DFT results

compound & space group & system & method & remark & result \\
\hline
tetragonal TaMo$_{4}$Si & P4$_{2}$/mmc, #131 & (001) surface & DFT-r2SCAN & - & work function 4.17 eV \\
orthorhombic Ba$_{2}$Sr$_{2}$O(O$_{2}$)$_{3}$ & Pmma, #51 & (010) surface & band alignment in G0W0 (on r²SCAN's bands) & from the mean of two faces 1.0 eV apart; about 0.8 eV more on a face of like energy; a learned potential puts a cut that couldn't be used 0.12 J/m² lower; the crystal distorts in a learned potential & ionisation energy by G0W0 at the most stable face 5.16 eV; electron affinity by G0W0 -0.44 eV \\
orthorhombic MnNi$_{2}$Pt$_{3}$ & Pmmm, #47 & (001) surface & DFT-r2SCAN & - & surface energy 2.09 J/m² \\
orthorhombic Mg$_{5}$Sn$_{2}$ & Ibam, #72 & - & DFT-r2SCAN & - & bulk modulus 47 GPa \\
monoclinic Ca$_{5}$LaCu$_{16}$Al$_{7}$ & Cm, #8 & - & DFT-r2SCAN & - & net magnetic moment 0.00 μB per atom \\
trigonal Ba$_{2}$Gd$_{5}$Sb$_{3}$Te$_{4}$ & P3m1, #156 & - & DFT-r2SCAN & the magnetic order is undecided & net magnetic moment 0.55 μB per atom \\
InAl11Sb12 & Pmn21 & - & r²SCAN+rVV10 & - & volume 29.6 Å³ per atom \\
trigonal LaAcO$_{3}$ & P3m1, #156 & - & DFT-r2SCAN & - & volume 17.4 Å³ per atom \\
tetragonal LaIn$_{2}$GaN$_{4}$ & I-42m, #121 & - & DFT-r2SCAN & - & formation energy -0.50 eV per atom \\
monoclinic Sr$_{16}$Sn$_{7}$WO$_{32}$ & P2/m, #10 & - & r²SCANh & the magnetic order is undecided & net magnetic moment 0.04 μB per atom \\
monoclinic RbTi$_{2}$O$_{4}$ & C2/m, #12 & - & DFT-r2SCAN & - & formation energy -2.99 eV per atom \\
orthorhombic NbO(AsO$_{4}$) & Pnma, #62 & - & DFT-HSE06 & - & computed least direct gap 5.13 eV \\